We ran DFT (LDA) on Zn substituting for As (site 1 of 4) in anorpiment (As2S3) (P-1) (1 in 16) (remark: doubtful: it includes the strain energy of another functional's geometry) and found that its energy of substitution is 0.4 eV.